Crystal; Space group; Case; Theory; Remark; Result; observed
orthorhombic F4LiNi; Cmm2, #35; -; r2SCAN+U; -; "largest atomic moment 1.69 μB; magnetisation 0.00 T; lead of parallel spins over the best other order -22 meV per magnetic atom"; -
cubic Eu3OTl; Pm-3m, #221; -; r²SCAN; -; "shear modulus 28.1 GPa; Young's modulus 71 GPa"; -
tetragonal BrO4Sm3; P4/mmm, #123; -; PBE; -; volume 18.8 Å³ per atom; -
tetragonal CoGa5Hf; P4/mmm, #123; -; r²SCAN; -; volume 15.7 Å³ per atom; -
PbMnI4; R-3m; -; r2SCAN+rVV10; -; formation energy -0.75 eV per atom; -
monoclinic Cl6CuMn2; C2/m, #12; -; r2SCAN+U+rVV10; -; "largest atomic moment 4.38 μB; magnetisation 0.56 T; size of the spin polarisation at Fermi level 100 %; lead of parallel spins over the best other order 42 meV per magnetic atom"; -
cubic Ag4BiCe; F-43m, #216; -; r²SCAN; -; "density 9.75 g/cm³; energy above competing phases 202 meV/atom; cohesive energy 3.15 eV/atom; states at Fermi level 0.38 per eV per atom"; -
monoclinic MgP2Sr2; P21/c, #14; -; HSE06; -; computed least direct gap 2.42 eV; -
NdSmO3; Cmc21; -; HSE06; 4f levels left out; computed least direct gap 4.48 eV; -
tetragonal CeGeO8Zr2; I-42m, #121; -; HSE06; -; computed least direct gap 3.51 eV; -
rhombohedral FeF3; R-3c; -; r2SCAN+U; -; "lead of parallel spins with both orders on one structure -141.8 meV per magnetic atom; change of the lead of parallel spins for each 1% more volume -1.84 meV per magnetic atom; size of the moments with parallel spins over that in the opposed order 1.01; excess volume of parallel spins over the opposed order -2.89 %; share of the antiparallel order's lead that 1% more volume takes away -1.3 %; lead of the antiparallel order, with both orders on one structure 142 meV per magnetic atom"; -
orthorhombic F3P; Pnma, #62; -; r2SCAN+D4; -; volume 17.1 Å³ per atom; -
orthorhombic BaEu2NiO5; Immm, #71; -; r2SCAN+U; -; "largest atomic moment 5.98 μB; magnetisation 0.00 T; lead of parallel spins over the best other order -63 meV per magnetic atom"; -
orthorhombic FO7Ta3; Cmm2, #35; -; PBEsol; -; density 8.45 g/cm³; -
cubic Na3NbSe4; P-43m, #215; -; HSE06; -; formation energy -1.08 eV per atom; -
orthorhombic GdS3Sc; Pnma, #62; -; r²SCAN; -; bulk modulus 80 GPa; -
LuSbO4; P2/c; -; r2SCANh; -; formation energy -2.59 eV per atom; -
orthorhombic HgPb4S5; Amm2, #38; -; r2SCAN+rVV10; -; magnetic moment 0.00 μB per atom; -
tetragonal Ge2Mn2Tm; I4/mmm, #139; -; r²SCAN; 4f moments left out; magnetic moment 0.00 μB per atom; -
delafossite-type CuN2Ta; -; -; HSE06; -; magnetic moment 0.00 μB per atom; -
trigonal CoCsFeO4; P31c, #159; -; r²SCAN; -; "largest atomic moment 3.23 μB; magnetisation 0.00 T; lead of parallel spins over the best other order -689 meV per magnetic atom"; -
tetragonal MnRuSb; P4/nmm, #129; -; r²SCAN; -; "density 8.35 g/cm³; cohesive energy 4.27 eV/atom; states at Fermi level 0.283 per eV per atom"; -
orthorhombic Cl2FLa2N; Ibam, #72; -; r2SCANh; -; volume 20.3 Å³ per atom; -
monoclinic Ba3CoO4; C2/c, #15; -; r2SCAN+U; -; density 5.96 g/cm³; -
TlCd(NO2)3; R3; -; HSE06; -; computed band gap 3.86 eV; -
hexagonal La3Sb5Ta; P63/mcm, #193; -; r²SCAN; -; formation energy -1.03 eV per atom; -
magnesite (MgCO3); R-3c; start: r²SCAN; G0W0@r2SCAN; -; "least direct gap by G0W0 from r2SCAN 9.59 eV; excess of the least direct gap over the band gap by G0W0 from r2SCAN 0.45 eV"; -
HfNiH; P-1; -; r²SCAN; -; volume 11.1 Å³ per atom; -
half-Heusler TiPtSn; F-43m; -; r²SCAN; -; energy above competing phases -259 meV/atom; -
tetragonal GeS4; I-4, #82; spin polarisation off; PBE; -; volume 31.3 Å³ per atom; -
BaHgGeSe4; Ama2; -; r2SCAN+rVV10; -; computed band gap 1.55 eV; band gap 2.49 eV (orthorhombic)
hexagonal CoSe; -; -; r²SCAN; -; "density 7.32 g/cm³; energy above competing phases 85 meV/atom; cohesive energy 3.85 eV/atom; states at Fermi level 0.51 per eV per atom"; density 7.65 g/cm³ (288 to 298 K), cohesive energy 721 kJ/mol (heats of formation)